When Va_Al^{0} (site 1 of 3) in LuAl3O6 (R3, No. 146) (40-atom host supercell, chemical potentials taken from the elemental phases) is calculated with DFT (r2SCAN), the defect formation enthalpy ΔHf is 11.6 eV.
We ran SevenNet-0 (machine-learned potential) on a neutral Ti vacancy in TiPtGe (R3m) (under -0.5% of biaxial strain in the (111) plane, 24-atom cell, from the pure elements) and found that its defect formation enthalpy ΔHf is 2.1 eV.
We ran DFT (PBE) on Ga_Pt^{0} in Li4PtPdGa2 (R3m, No. 160) (32-atom host supercell, chemical potentials taken from the elemental phases) and found that its defect formation enthalpy ΔHf is 1.3 eV.
We ran DFT (PBE) on Va_Al^{0} (site 2 of 4) in GaAlAsSb (Pm, No. 6) (32-atom host supercell, chemical potentials taken from the elemental phases) (remark: doubtful: it includes the strain energy of another functional's geometry) and found that its defect formation enthalpy ΔHf is 1.6 eV.
When Te_Nb^{0} in NbHfTe4 (P-6m2, No. 187) (24-atom host supercell, chemical potentials taken from the elemental phases) is calculated with MACE-MPA-0 (machine-learned potential) (remark: doubtful: it includes the strain energy of another functional's geometry), the defect formation enthalpy ΔHf is 2.2 eV.
When F_i^{0} in W2S3Se (P3m1, No. 156) (24-atom host supercell, chemical potentials taken from the elemental phases) is calculated with DFT-LDA (remark: doubtful: it includes the strain energy of another functional's geometry), the defect formation enthalpy ΔHf is 1.2 eV.
When Va_Si^{0} in NiSi (nickel monosilicide) (Pmmn, No. 59) (supercell of 32 atoms, under nickel-rich conditions) is calculated with RPBE (remark: doubtful: it includes the strain energy of another functional's geometry), the defect formation enthalpy ΔHf is 0.1 eV.
We ran revPBE on Ti_Hf^{0} in TiW2HfSi4 (Pmm2, No. 25) (32-atom host supercell, chemical potentials taken from the elemental phases) (remark: doubtful: it includes the strain energy of another functional's geometry) and found that its defect formation enthalpy ΔHf is -0.6 eV.
We ran DFT (PBEsol) on Va_Al^{0} (site 3 of 3) in Ti2Al5 (R-3m, No. 166) (supercell of 28 atoms, under titanium-rich conditions) and found that its defect formation enthalpy ΔHf is 0.8 eV.
We ran r2SCAN+rVV10 on Va_O^{0} (site 2 of 2) in Ti3O (P-31c, No. 163) (supercell of 48 atoms, under titanium-rich conditions) and found that its defect formation enthalpy ΔHf is -0.1 eV.
When Va_Al^{0} (4-fold site) in Al2CS (R3m, No. 160) (-2% biaxial strain in the (0001) plane of the ordered structure, 28-atom supercell, referenced to the pure elements) is calculated with PET-OMat-S+D3(BJ) (machine-learned potential), the defect formation enthalpy ΔHf is 4.0 eV.
We ran SevenNet-l3i5 (machine-learned potential) on a neutral Te vacancy in Ge2STe (Cm) (36-atom cell, from the pure elements) and found that its defect formation enthalpy ΔHf is 1.7 eV.
We ran vdW-DF-cx on a neutral Nb vacancy (site 1 of 4) in TiNb2AlC2 (P3m1) (48-atom cell, from the pure elements) (remark: doubtful: it includes the strain energy of another functional's geometry) and found that its defect formation enthalpy ΔHf is 4.1 eV.
When Va_Si^{0} (site 1 of 4) in SiGe (P3m1, No. 156) (supercell of 32 atoms, under silicon-rich conditions) is calculated with DFT (PBE) (remark: doubtful), the defect formation enthalpy ΔHf is 2.3 eV.
When O_i^{0} in α-aluminium oxide (R-3c, No. 167) (supercell of 40 atoms, under aluminum-rich conditions) is calculated with DFT (PBE), the defect formation enthalpy ΔHf is 8.7 eV.
We ran DFT (PBEsol) on Va_O^{0} (site 7 of 7) in CaFeP2O7 (P-1, No. 2) (44-atom host supercell, chemical potentials taken from the elemental phases) and found that its defect formation enthalpy ΔHf is 4.5 eV.